{"formula": "Zr5SSe9", "sg": "P3m1, #156", "xc": "r2SCAN+D3(BJ)", "crystal density [g/cm3]": 5.260, "mean nearest-neighbour distance [angstrom]": 2.672, "cell parameter a [angstrom]": 3.773, "c lattice constant [angstrom]": 30.69, "average distance from the Zr site to its 6 nearest neighbors [angstrom]": 2.676}
{"formula": "Hf2PtS4Se2", "sg": "Cm, #8", "xc": "rev-vdW-DF2", "average distance from the Pt site to its 6 nearest neighbors [angstrom]": 2.463}